## CuFeSe4 (P2/m, #10)
DFT-r2SCAN results
plasma energy: 3.60 eV
v_F,rms: 5.41 ×10⁵ m/s
electrical resistivity times electron MFP: 21.7 ×10⁻¹⁶ Ω m²
min. plasma freq.: 3.18 eV
maximum plasma frequency: 3.93 eV
ρλ product along the best axis: 18.5 ×10⁻¹⁶ Ω m²

## Sr4Pd5P5 (Cmcm, #63)
DFT-r2SCAN results
plasma energy: 3.16 eV
v_F,rms: 4.77 ×10⁵ m/s
electrical resistivity times electron MFP: 26.1 ×10⁻¹⁶ Ω m²
min. plasma freq.: 2.21 eV
maximum plasma frequency: 4.27 eV
ρλ product along the best axis: 15.1 ×10⁻¹⁶ Ω m²

## Ce4IrBr5 (C2/m)
r2SCAN+U results
plasma energy: 0.68 eV
v_F,rms: 2.24 ×10⁵ m/s
electrical resistivity times electron MFP: 268 ×10⁻¹⁶ Ω m²
min. plasma freq.: 0.16 eV
maximum plasma frequency: 1.13 eV
ρλ product along the best axis: 101 ×10⁻¹⁶ Ω m²

## TmZn5 (P63/mmc, #194)
DFT-r2SCAN results
plasma energy: 3.15 eV
v_F,rms: 5.09 ×10⁵ m/s
electrical resistivity times electron MFP: 27.3 ×10⁻¹⁶ Ω m²
min. plasma freq.: 3.13 eV
maximum plasma frequency: 3.16 eV
ρλ product along the best axis: 27.2 ×10⁻¹⁶ Ω m²

## ErCoC (P42/mmc, #131)
DFT-r2SCAN results
plasma energy: 1.03 eV
v_F,rms: 1.55 ×10⁵ m/s
electrical resistivity times electron MFP: 76.0 ×10⁻¹⁶ Ω m²
min. plasma freq.: 0.92 eV
maximum plasma frequency: 1.07 eV
ρλ product along the best axis: 72.8 ×10⁻¹⁶ Ω m²

## Mg4In3Bi4 (Immm, #71)
r2SCAN+rVV10 results
plasma energy: 3.44 eV
v_F,rms: 6.35 ×10⁵ m/s
electrical resistivity times electron MFP: 28.6 ×10⁻¹⁶ Ω m²
min. plasma freq.: 2.83 eV
maximum plasma frequency: 3.80 eV
ρλ product along the best axis: 21.5 ×10⁻¹⁶ Ω m²

## TaNiB2 (Pnma, #62)
DFT-r2SCAN results
plasma energy: 3.10 eV
v_F,rms: 4.19 ×10⁵ m/s
electrical resistivity times electron MFP: 22.4 ×10⁻¹⁶ Ω m²
min. plasma freq.: 1.97 eV
maximum plasma frequency: 3.90 eV
ρλ product along the best axis: 14.9 ×10⁻¹⁶ Ω m²

## Pt2Ga (P63/mmc)
DFT-r2SCAN results
plasma energy: 5.50 eV
v_F,rms: 8.91 ×10⁵ m/s
electrical resistivity times electron MFP: 14.7 ×10⁻¹⁶ Ω m²
min. plasma freq.: 3.70 eV
maximum plasma frequency: 6.20 eV
ρλ product along the best axis: 11.7 ×10⁻¹⁶ Ω m²

## Y4RuIr2 (R-3m)
DFT-r2SCAN results
plasma energy: 3.38 eV
v_F,rms: 4.63 ×10⁵ m/s
electrical resistivity times electron MFP: 20.8 ×10⁻¹⁶ Ω m²
min. plasma freq.: 3.03 eV
maximum plasma frequency: 3.55 eV
ρλ product along the best axis: 19.0 ×10⁻¹⁶ Ω m²

## Ba3Mg3Ag8 (Immm, #71)
DFT-r2SCAN results
plasma energy: 3.60 eV
v_F,rms: 5.23 ×10⁵ m/s
electrical resistivity times electron MFP: 21.6 ×10⁻¹⁶ Ω m²
min. plasma freq.: 3.06 eV
maximum plasma frequency: 4.39 eV
ρλ product along the best axis: 15.3 ×10⁻¹⁶ Ω m²

## Sr3ZnAl4 (Pmmn, #59)
DFT-r2SCAN results
plasma energy: 2.34 eV
v_F,rms: 5.14 ×10⁵ m/s
electrical resistivity times electron MFP: 51.1 ×10⁻¹⁶ Ω m²
min. plasma freq.: 1.28 eV
maximum plasma frequency: 3.15 eV
ρλ product along the best axis: 37.3 ×10⁻¹⁶ Ω m²

## MnFeP2 (Pmc21, #26)
DFT-r2SCAN results
plasma energy: 1.95 eV
v_F,rms: 2.29 ×10⁵ m/s
electrical resistivity times electron MFP: 32.2 ×10⁻¹⁶ Ω m²
min. plasma freq.: 1.52 eV
maximum plasma frequency: 2.20 eV
ρλ product along the best axis: 26.0 ×10⁻¹⁶ Ω m²